DFT results

AlGaSe3 [Cm, #8] by GGA-PBE => formation energy -0.62 eV atom⁻¹
CGeSi2 [R3m, #160] by GGA-PBEsol => formation energy 0.39 eV atom⁻¹
ScGaN2 [C2/m] by GGA-PBE => formation energy -0.92 eV atom⁻¹
Al3GaO6 [R-3, #148] by GGA-PBE => formation energy -2.68 eV atom⁻¹
Co2IrTa [P4/mmm, #123] by GGA-PBE (remark: doubtful: it includes the strain energy of another functional's geometry) => formation energy -0.37 eV atom⁻¹
willemite-II silicon nitride by revPBE (remark: doubtful: it includes the strain energy of another functional's geometry) => formation energy -0.73 eV atom⁻¹; vs experimental value: Si3N4 (phase not stated): formation enthalpy = -787.8 kJ/mol (298.15 K)
Ge3LaV [P6_3/mmc, #194] by GGA-PBE => formation energy -0.57 eV atom⁻¹
ReS3SeV [P3m1, #156] by DFT-LDA (remark: doubtful) => formation energy -0.84 eV atom⁻¹
hafnium oxide [P3_121, #152] by revPBE (remark: doubtful: it includes the strain energy of another functional's geometry) => formation energy -3.18 eV atom⁻¹; vs experimental value: HfO2 (phase not stated): formation enthalpy = -1113.5 kJ/mol (298 K)
AlMg2Tl [F-43m, #216] by r2SCAN meta-GGA => formation energy 0.18 eV atom⁻¹
Ba2ClFO [Cmme, #67] by GGA-PBEsol (remark: doubtful: it includes the strain energy of another functional's geometry) => formation energy -2.98 eV atom⁻¹
2H-GeSi by DFT-LDA => formation energy 0.04 eV atom⁻¹
AsGa4InSb4 [R3m, #160] by optB88-vdW (remark: doubtful: it includes the strain energy of another functional's geometry) => formation energy -0.15 eV atom⁻¹
cubic perovskite AgMgF3 [Pm-3m] by GGA-PBEsol => formation energy -2.42 eV atom⁻¹
CaCd4Sb4Ti [P2/m, #10] by GGA-PBEsol => formation energy -0.18 eV atom⁻¹
In3Pd8Sn [P-6m2, #187] by GGA-PBE => formation energy -0.49 eV atom⁻¹
Pb3Se4Zn [R-3m, #166] by PET-MAD-S 1.6 (machine-learned potential) => formation energy -0.61 eV atom⁻¹
MgO7Sn2Sr2 [P-42_1m, #113] by PBEsol+D3 (remark: doubtful: it includes the strain energy of another functional's geometry) => formation energy -2.24 eV atom⁻¹
BaO6SnZr2 [P4/mmm, #123] by DFT-LDA => formation energy -3.25 eV atom⁻¹
CO6Ti2 [C2, #5] by MACE-MPA-0+D3(BJ) (machine-learned potential) => formation energy -2.44 eV atom⁻¹
TaTiCo6Al4 [Pmm2] by r2SCAN meta-GGA (remark: doubtful: it includes the strain energy of another functional's geometry) => formation energy -0.48 eV atom⁻¹
N8Si5Zr [Pm, #6] by GGA-PBE (remark: doubtful: it includes the strain energy of another functional's geometry) => formation energy -1.11 eV atom⁻¹
N2NbRb [R-3m, #166] by GGA-PBEsol (remark: doubtful: it includes the strain energy of another functional's geometry) => formation energy -0.75 eV atom⁻¹
AlF6LiZn [P-31c, #163] by GGA-PBE => formation energy -3.00 eV atom⁻¹